Computed values

Compound & Space group & System & Functional & Remark & Equilibrium activation energy for diffusion by the Os vacancy mechanism, relative to its most stable site (Os-rich limit) [eV] & Equilibrium activation energy for diffusion by the Al vacancy mechanism, relative to its most stable site (Os-rich limit) [eV] & Equilibrium activation energy for diffusion by the Os vacancy mechanism, relative to its most stable site (Al-rich limit) [eV] & Equilibrium activation energy for diffusion by the Al vacancy mechanism, relative to its most stable site (Al-rich limit) [eV] \\
\hline
OsAl & Pm-3m & Li dissolved, chemical potentials bounded by the elemental phases or spontaneous vacancy formation, competing compounds not considered & optB86b-vdW on r2SCAN geometries & the same calculation in r2SCAN missed its lab check; this route is in doubt & 3.94 & 6.22 & 3.20 & 8.43 \\